Simulation summary

With ωB97X-D3(BJ), we obtain for gaseous CCl2Br⁻ (singlet, anion of: bromodichloromethyl radical) a r(C-Cl) (center to ligand) of 1.850 Å, a C–Br distance of 2.052 Å, a Br–C–Cl angle of 103 degrees and a Cl–C–Cl interatomic angle of 103 degrees. With ωB97X-D3(BJ), we obtain for the gas-phase abstraction CuCl + CH3 → Cu + CH3Cl a C-Cl distance (new bond, second product) of 1.77 Å, a Mayer bond index for the C-Cl bond formed in the second product of 0.97 and a Hirshfeld partial charge q(C) in the second product of -0.08 e.